Calculated properties

crystal, space group, case, functional, result
ordered Sn₀.₅Ge₀.₅Se, "P2₁/m, monoclinic", "2D slab, 2-layer slab", TM, electron affinity (EA) 3.56 eV
PdNiGa, P4/nmm, "Zn substituting for Ga, 1 in 8", DFT-r2SCAN, ΔE_sub 0.82 eV